{"compound": "triclinic Ca3Sc7Ge4Si4", "space_group": "P1", "method": "PBE", "mean atomic volume [Å³/atom]": 21.0}
{"compound": "rhombohedral CrMnGaC", "space_group": "R3m", "method": "PBE", "magnetic moment [μB per atom]": 0.50}
{"compound": "hexagonal Hf3Ru3Ge2Sb", "space_group": "P-62m", "method": "r2SCAN", "magnetic moment [μB per atom]": 0.00}
{"compound": "monoclinic Ca2SiB2O7", "space_group": "C2/c", "method": "G₀W₀@r2SCAN, before the exciton", "theoretical fundamental gap from G0W0 without electron–hole interaction [eV]": 8.30}